[r2SCAN] TaPd5As (space group P4/mmm): partial DOS of Ta 5d states at EF per eV and Ta atom = 1.37, partial DOS of Pd 4d states at EF per eV and Pd atom = 0.28, partial DOS of As 4s states at EF per eV and As atom = 0.096, partial DOS of As 4p states at EF per eV and As atom = 0.51
[r2SCAN] rhombohedral GaMn8Nb3 (space group R3m, no. 160): partial DOS of Nb 4d states at EF per eV and Nb atom = 0.79, partial DOS of Mn 3d states at EF per eV and Mn atom = 0.60, partial DOS of Ga 4s states at EF per eV and Ga atom = 0.035, partial DOS of Ga 4p states at EF per eV and Ga atom = 0.20
[r2SCAN] cubic ordered In0.75Ga0.25 (space group Fm-3m, no. 225): partial DOS of In 5s states at EF per eV and In atom = 0.14, partial DOS of In 5p states at EF per eV and In atom = 0.29, partial DOS of Ga 4s states at EF per eV and Ga atom = 0.11, partial DOS of Ga 4p states at EF per eV and Ga atom = 0.40
[r2SCAN] tetragonal Sc3GeN (space group P4/mbm, no. 127): partial DOS of Sc 3d states at EF per eV and Sc atom = 0.82, partial DOS of Ge 4s states at EF per eV and Ge atom = 0.012, partial DOS of Ge 4p states at EF per eV and Ge atom = 0.089, partial DOS of N 2p states at EF per eV and N atom = 0.049
[r²SCAN+rVV10] cubic DyPo (space group Fm-3m, no. 225): partial DOS of Dy 5d states at EF per eV and Dy atom = 1.04, partial DOS of Po 6p states at EF per eV and Po atom = 0.080
[r2SCAN] PrPtSb (space group P63mc): partial DOS of Pr 5d states at EF per eV and Pr atom = 0.46, partial DOS of Pt 5d states at EF per eV and Pt atom = 0.087, partial DOS of Sb 5s states at EF per eV and Sb atom = 0.010, partial DOS of Sb 5p states at EF per eV and Sb atom = 0.10
[r2SCAN] tetragonal Sn2RuCoLa6 (space group I4/mmm, no. 139): partial DOS of La 5d states at EF per eV and La atom = 0.65, partial DOS of La 4f states at EF per eV and La atom = 0.086, partial DOS of Co 3d states at EF per eV and Co atom = 0.19, partial DOS of Ru 4d states at EF per eV and Ru atom = 0.27, partial DOS of Sn 5s states at EF per eV and Sn atom = 0.006, partial DOS of Sn 5p states at EF per eV and Sn atom = 0.15
[r2SCAN] cubic ZnFe4Sc (space group F-43m, no. 216): partial DOS of Sc 3d states at EF per eV and Sc atom = 0.29, partial DOS of Fe 3d states at EF per eV and Fe atom = 0.44, partial DOS of Zn 3d states at EF per eV and Zn atom = 0.011
[r2SCAN] orthorhombic Al4CuPtBa2 (space group Amm2, no. 38): partial DOS of Ba 5d states at EF per eV and Ba atom = 0.66, partial DOS of Pt 5d states at EF per eV and Pt atom = 0.22, partial DOS of Cu 3d states at EF per eV and Cu atom = 0.088, partial DOS of Al 3p states at EF per eV and Al atom = 0.46
[r2SCAN] tetragonal In3Ni12Ta (space group P4/mmm, no. 123): partial DOS of Ta 5d states at EF per eV and Ta atom = 0.20, partial DOS of Ni 3d states at EF per eV and Ni atom = 0.60, partial DOS of In 5s states at EF per eV and In atom = 0.088, partial DOS of In 5p states at EF per eV and In atom = 0.14
[r2SCAN] orthorhombic ordered Ba0.4Sr0.4Ca0.2 (space group Immm, no. 71): partial DOS of Ba 5d states at EF per eV and Ba atom = 0.49, partial DOS of Sr 4d states at EF per eV and Sr atom = 0.36, partial DOS of Ca 3d states at EF per eV and Ca atom = 0.25
[r²SCAN+rVV10] rhombohedral Bi4Au2Ni (space group R-3m, no. 166): partial DOS of Ni 3d states at EF per eV and Ni atom = 0.57, partial DOS of Au 5d states at EF per eV and Au atom = 0.12, partial DOS of Bi 6s states at EF per eV and Bi atom = 0.033, partial DOS of Bi 6p states at EF per eV and Bi atom = 0.60
[r2SCAN] trigonal Ni2MgYGe2 (space group P-3m1, no. 164): partial DOS of Y 4d states at EF per eV and Y atom = 0.63, partial DOS of Ni 3d states at EF per eV and Ni atom = 0.56, partial DOS of Ge 4s states at EF per eV and Ge atom = 0.020, partial DOS of Ge 4p states at EF per eV and Ge atom = 0.47
[r2SCAN] hexagonal Al3PtZr3Ge2 (space group P-62m, no. 189): partial DOS of Zr 4d states at EF per eV and Zr atom = 1.29, partial DOS of Pt 5d states at EF per eV and Pt atom = 0.40, partial DOS of Al 3p states at EF per eV and Al atom = 0.21, partial DOS of Ge 4s states at EF per eV and Ge atom = 0.010, partial DOS of Ge 4p states at EF per eV and Ge atom = 0.13
[r²SCAN+U] triclinic Cu2FeTi3P6O24 (space group P1, no. 1): partial DOS of Cu 3d states at EF per eV and Cu atom = 3.69, partial DOS of Fe 3d states at EF per eV and Fe atom = 0.006, partial DOS of Ti 3d states at EF per eV and Ti atom = 0.032, partial DOS of P 3p states at EF per eV and P atom = 0.011, partial DOS of O 2p states at EF per eV and O atom = 0.068
[r2SCAN] BaNi3As3 (space group Pm-3n): partial DOS of Ba 5d states at EF per eV and Ba atom = 0.31, partial DOS of Ni 3d states at EF per eV and Ni atom = 0.82, partial DOS of As 4s states at EF per eV and As atom = 0.066, partial DOS of As 4p states at EF per eV and As atom = 0.57
[r2SCAN] La2Rh3AgAs4 (space group P-4m2): partial DOS of La 5d states at EF per eV and La atom = 0.35, partial DOS of La 4f states at EF per eV and La atom = 0.097, partial DOS of Rh 4d states at EF per eV and Rh atom = 0.66, partial DOS of Ag 4d states at EF per eV and Ag atom = 0.097, partial DOS of As 4s states at EF per eV and As atom = 0.056, partial DOS of As 4p states at EF per eV and As atom = 0.32
[r2SCAN] rhombohedral Cu2Ni3Ge2 (space group R-3m, no. 166): partial DOS of Ni 3d states at EF per eV and Ni atom = 0.52, partial DOS of Cu 3d states at EF per eV and Cu atom = 0.14, partial DOS of Ge 4s states at EF per eV and Ge atom = 0.059, partial DOS of Ge 4p states at EF per eV and Ge atom = 0.39
[r2SCAN] cubic CuPdHfMg (space group F-43m, no. 216): partial DOS of Hf 5d states at EF per eV and Hf atom = 1.31, partial DOS of Pd 4d states at EF per eV and Pd atom = 0.21, partial DOS of Cu 3d states at EF per eV and Cu atom = 0.15
[r2SCAN] monoclinic In2NiBa6 (space group P21/c, no. 14): partial DOS of Ba 5d states at EF per eV and Ba atom = 0.46, partial DOS of Ni 3d states at EF per eV and Ni atom = 0.13, partial DOS of In 5s states at EF per eV and In atom = 0.019, partial DOS of In 5p states at EF per eV and In atom = 0.97
[r2SCAN] trigonal GaPd6La2 (space group P-3m1, no. 164): partial DOS of La 5d states at EF per eV and La atom = 0.28, partial DOS of La 4f states at EF per eV and La atom = 0.042, partial DOS of Pd 4d states at EF per eV and Pd atom = 0.091, partial DOS of Ga 4s states at EF per eV and Ga atom = 0.026, partial DOS of Ga 4p states at EF per eV and Ga atom = 0.38
[r2SCAN] orthorhombic Sr2SiN2 (space group Cmce, no. 64): partial DOS of Sr 4d states at EF per eV and Sr atom = 0.034, partial DOS of Si 3p states at EF per eV and Si atom = 0.072, partial DOS of N 2p states at EF per eV and N atom = 0.036
[r2SCAN] tetragonal InPt4Sr2Sb3 (space group P-4m2, no. 115): partial DOS of Sr 4d states at EF per eV and Sr atom = 0.45, partial DOS of Pt 5d states at EF per eV and Pt atom = 0.36, partial DOS of In 5s states at EF per eV and In atom = 0.095, partial DOS of In 5p states at EF per eV and In atom = 0.47, partial DOS of Sb 5s states at EF per eV and Sb atom = 0.062, partial DOS of Sb 5p states at EF per eV and Sb atom = 0.46
[r2SCAN] TiCu4Zn5 (space group P4/mmm): partial DOS of Ti 3d states at EF per eV and Ti atom = 0.97, partial DOS of Cu 3d states at EF per eV and Cu atom = 0.070, partial DOS of Zn 3d states at EF per eV and Zn atom = 0.009
[r2SCAN] tetragonal In2Zn2Ag (space group P4/mbm, no. 127): partial DOS of Ag 4d states at EF per eV and Ag atom = 0.040, partial DOS of Zn 3d states at EF per eV and Zn atom = 0.008, partial DOS of In 5s states at EF per eV and In atom = 0.10, partial DOS of In 5p states at EF per eV and In atom = 0.38
[r2SCAN] monoclinic SnIn3Ir (space group C2/m, no. 12): partial DOS of Ir 5d states at EF per eV and Ir atom = 0.48, partial DOS of In 5s states at EF per eV and In atom = 0.096, partial DOS of In 5p states at EF per eV and In atom = 0.38, partial DOS of Sn 5s states at EF per eV and Sn atom = 0.071, partial DOS of Sn 5p states at EF per eV and Sn atom = 0.42
[r2SCAN] monoclinic RhFeP6 (space group C2/m, no. 12): partial DOS of Fe 3d states at EF per eV and Fe atom = 0.32, partial DOS of Rh 4d states at EF per eV and Rh atom = 0.026, partial DOS of P 3p states at EF per eV and P atom = 0.044
[r2SCAN] tetragonal Ga3Pt4Y2Ge (space group P-4m2, no. 115): partial DOS of Y 4d states at EF per eV and Y atom = 0.48, partial DOS of Pt 5d states at EF per eV and Pt atom = 0.16, partial DOS of Ga 4s states at EF per eV and Ga atom = 0.027, partial DOS of Ga 4p states at EF per eV and Ga atom = 0.27, partial DOS of Ge 4s states at EF per eV and Ge atom = 0.010, partial DOS of Ge 4p states at EF per eV and Ge atom = 0.17
[r2SCAN] orthorhombic SnPtSc4O (space group Cmcm, no. 63): partial DOS of Sc 3d states at EF per eV and Sc atom = 0.65, partial DOS of Pt 5d states at EF per eV and Pt atom = 0.12, partial DOS of Sn 5s states at EF per eV and Sn atom = 0.004, partial DOS of Sn 5p states at EF per eV and Sn atom = 0.094, partial DOS of O 2p states at EF per eV and O atom = 0.026
[r2SCAN] HfZrTiPd4As4 (space group Pm): partial DOS of Hf 5d states at EF per eV and Hf atom = 0.11, partial DOS of Zr 4d states at EF per eV and Zr atom = 0.15, partial DOS of Ti 3d states at EF per eV and Ti atom = 0.33, partial DOS of Pd 4d states at EF per eV and Pd atom = 0.060, partial DOS of As 4s states at EF per eV and As atom = 0.003, partial DOS of As 4p states at EF per eV and As atom = 0.065
[r2SCAN] monoclinic Ni2Sr3As4 (space group C2/m, no. 12): partial DOS of Sr 4d states at EF per eV and Sr atom = 0.19, partial DOS of Ni 3d states at EF per eV and Ni atom = 0.75, partial DOS of As 4s states at EF per eV and As atom = 0.018, partial DOS of As 4p states at EF per eV and As atom = 0.38
[r2SCAN] Y2NiIr (space group P21/m): partial DOS of Y 4d states at EF per eV and Y atom = 0.44, partial DOS of Ni 3d states at EF per eV and Ni atom = 0.36, partial DOS of Ir 5d states at EF per eV and Ir atom = 0.26